Computed values

## hexagonal LuCo3B2 [P6/mmm], zirconium-on-lutetium substitution, 1/6 substitution
HSE06 results
density of states within about 0.4 eV of the Fermi energy: 0.273 states/eV per atom

## tetragonal ordered Ir3In0.5Al0.5 [P4/mmm], neutral iridium on the aluminum site, 32 atoms per supercell
r2SCAN results
density of states within about 0.4 eV of the Fermi energy: 0.845 states/eV per atom